Calculated properties

| Formula | Space group | System | experiment | Theory | Remark | Result |
|---|---|---|---|---|---|---|
| Au<sub>5</sub>Zn<sub>4</sub>Si | P4/mmm, #123 | - | - | DFT-PBEsol | - | elastic constant C<sub>33</sub> 176.9 GPa; elastic constant C<sub>44</sub> 42.24 GPa; ν<sub>H</sub> 0.414 |
| BaYZn<sub>2</sub>Ga<sub>2</sub> | P-3m1, #164 | - | - | SevenNet-l3i5 (machine-learned potential) | - | bulk modulus K 44 GPa |
| CaAlNO | Pca2<sub>1</sub>, #29 | - | - | SevenNet-l3i5 (machine-learned potential) | - | ΔE<sub>f</sub> -2.10 eV per atom |
| ZnAsP | P3m1, #156 | same cell size and shape as ZnSbP | - | TM | doubtful: the cell isn't fully relaxed | density of states within about 0.2 eV of the Fermi energy 0.344 states/eV per atom; mean Fermi velocity ⟨v<sub>F</sub>⟩ 8.040 10⁵ m/s |
| ZrScB<sub>4</sub> | P6/mmm, #191 | - | - | DFT-PBEsol | - | density of states within about 0.2 eV of the Fermi energy 0.240 states/eV per atom |
| TaZnAl<sub>2</sub> | I4/mmm, #139 | - | - | DFT-r2SCAN | - | density of states within about 0.2 eV of the Fermi energy 0.371 states/eV per atom; mean Fermi velocity ⟨v<sub>F</sub>⟩ 5.209 10⁵ m/s; modulus of rigidity (Hill average) 95.04 GPa; E<sub>VRH</sub> 233.2 GPa; elastic constant C<sub>11</sub> 220.6 GPa; elastic constant C<sub>12</sub> 141.4 GPa |
| CaIn<sub>2</sub>Sb | P4/mmm, #123 | - | - | DFT-r2SCAN | doubtful: the k-mesh, or the interpolation on it, may be too coarse | a 4.538 Å; unit cell dimension c 5.271 Å; average distance from each atom to its closest neighbor 3.209 Å; d<sub>min</sub>(In–first shell) 3.209 Å; maximum distance from In to its first-shell neighbors 3.478 Å |
| ordered ScTe<sub>0.75</sub>Se<sub>0.25</sub> | Cmmm, #65 | uniaxial [100] strain of -2.4% | - | DFT-r2SCAN | - | maximum distance from Sc to its first-shell neighbors 3.135 Å; average transverse strain 0.820 % |
| InSb | P-6m2, #187 | same cell size and shape as InBi | unstrained InSb (sphalerite, F-43m): band gap = 0.18 eV (at Γ) | DFT-HSE06 | doubtful: it relaxed to a cell whose proportions differ from the given one's by over 8% | computed band gap 0.00 eV |
| Ni<sub>5</sub>S | C2/m, #12 | - | - | WC | - | computed band gap 0.00 eV |
| ordered Cd<sub>0.2</sub>Zn<sub>0.8</sub>S<sub>0.4</sub>Se<sub>0.6</sub> | R3m, #160 | ε<sub>biax</sub> = -1.2% in the (0001) plane | - | DFT-PBEsol | - | direction-averaged hole mass m<sub>h</sub> (harmonic mean) 0.261 mₑ; strain-induced change in total energy 2.750 meV atom⁻¹; avg. in-plane stress (+ = tension) -1.553 GPa |
| Ni<sub>2</sub>CuIn<sub>2</sub> | P3m1, #156 | - | - | DFT-r2SCAN | - | V/N 15.8 Å^3/atom |
| VIr<sub>2</sub>Zn | P4/mmm, #123 | - | - | PBEsol+SOC | - | density of states within about 0.2 eV of the Fermi energy 0.794 states/eV per atom |
| ordered Sn<sub>0.125</sub>Si<sub>0.875</sub> | R-3m, #166 | - | - | DFT-r2SCAN | - | density of states within about 0.4 eV of the Fermi energy 0.151 states/eV per atom |
| Cs<sub>4</sub>CrTe<sub>4</sub> | I-42m, #121 | - | - | MS2 | - | largest single-site spin moment (m<sub>max</sub>) 2.075 μB |
| SrMnCdP | P4/nmm, #129 | - | - | DFT-r2SCAN | - | net magnetization 1.03 μ_B/atom |